{"formula": "Y4S3O4", "sg": "Amm2", "xc": "PBEsol", "energy of formation [eV per atom]": -3.00}
{"formula": "HfVNi4", "sg": "Pmmn", "case": "on the lattice of VMoNi4", "xc": "PBEsol", "density of states within about 0.4 eV of the Fermi level [states/eV per atom]": 0.827}
{"formula": "CdSnBi2", "sg": "Fm-3m", "case": "at 1.5 GPa", "xc": "r2SCAN+SOC", "density of states within about 0.2 eV of the Fermi level [states/eV per atom]": 0.620, "mean Fermi velocity [10⁵ m/s]": 7.184}
{"formula": "In3Al4As6Sb", "sg": "Imm2", "xc": "PET-MAD-S 1.6 (machine-learned potential)", "elastic Debye temperature [K]": 289.2}